r2SCAN+rVV10 run on W₂MoTe₆ (Cm) finished: density = 8.76 g/cm³, energy above competing phases = 24 meV/atom, cohesive energy = 4.36 eV/atom
r2SCAN meta-GGA run on Zn₃Rh₂TiO₈ (C2/m) finished: density = 6.32 g/cm³, energy above competing phases = 10 meV/atom, cohesive energy = 4.80 eV/atom
r2SCAN meta-GGA run on IrSi₂ (C2/m) finished: density = 9.30 g/cm³, energy above competing phases = 42 meV/atom, cohesive energy = 6.04 eV/atom, states at Fermi level = 0.14 per eV per atom
r2SCAN meta-GGA run on Ti₄TaC₃N₂ (I4/mmm) finished: density = 7.18 g/cm³, energy above competing phases = 19 meV/atom, cohesive energy = 7.25 eV/atom, states at Fermi level = 0.34 per eV per atom
r2SCAN meta-GGA run on CdGeO3 ilmenite (R-3) finished: density = 6.83 g/cm³, energy above competing phases = 12 meV/atom, cohesive energy = 4.33 eV/atom; vs experiment: CdGeO3 (diopside type, C2/c): density = 5.7 g/cm³ (direct density measurement)
DFT (PBEsol) run on Ta₄W₄InSe (I4mm) finished: density = 15.36 g/cm³, energy above competing phases = 103 meV/atom, states at Fermi level = 0.54 per eV per atom
r2SCAN+D4 run on Nd₇O₈Te₂ (I4mm) finished: density = 6.38 g/cm³, energy above competing phases = 110 meV/atom, states at Fermi level = 0.15 per eV per atom
r2SCAN meta-GGA run on Cs₃CoFeWN₄ (P1) finished: density = 5.39 g/cm³, cohesive energy = 4.18 eV/atom
r2SCAN meta-GGA run on KLa₄In₂N₃ (P2₁/m) finished: density = 5.76 g/cm³, cohesive energy = 4.59 eV/atom, states at Fermi level = 0.297 per eV per atom
vdW-DF-cx run on Cu₂TiTe₄ (P-3m1) finished: density = 6.71 g/cm³, energy above competing phases = 31 meV/atom, states at Fermi level = 0.50 per eV per atom
r2SCAN meta-GGA run on ThRu₃ (P6₃/mmc) finished: density = 12.96 g/cm³, energy above competing phases = 304 meV/atom, cohesive energy = 6.17 eV/atom, states at Fermi level = 1.17 per eV per atom
r2SCAN+rVV10 run on Sr2SnO4 (Pbam) finished: density = 5.80 g/cm³, energy above competing phases = 36 meV/atom, cohesive energy = 5.36 eV/atom